Computed values

Calculations on AcPdSi3 (space group I4mm, tetragonal) with r²SCAN yield an area fraction of {001} facets in the Wulff shape of 0.0 %.
Calculations on MnNa2O3 (space group C2/m, monoclinic) (face: (0 0 1)) with r²SCAN+rVV10 yield an area fraction of {001} facets in the Wulff shape of 1 %.
Calculations on Ba2NiScPO3 (space group P4/nmm) with r²SCAN yield an area fraction of {001} facets in the Wulff shape of 35.6 %.
Calculations on CSe3Y4 (space group I4/mmm, tetragonal) with r²SCAN yield an area fraction of {001} facets in the Wulff shape of 24.7 %.